Computed values

tetragonal lutetium orthoniobate (LuNbO4) (P-4m2, No. 115); MACE-MPA-0 (machine-learned potential) (remark: without LO-TO splitting); top optical phonon 629 cm-1
trigonal Al3PAsSb (P3m1, No. 156); DFT (LDA) (remark: without LO-TO splitting); top optical phonon 423 cm-1
trigonal ordered ZnSe0.5S0.5 (P3m1, No. 156), +2% uniaxial strain along [11-20], other dimensions held; DFT-PBEsol (remark: without LO-TO splitting); top optical phonon 323 cm-1
NbSiC2 (P3m1); SevenNet-0 (machine-learned potential) (remark: without LO-TO splitting); top optical phonon 797 cm-1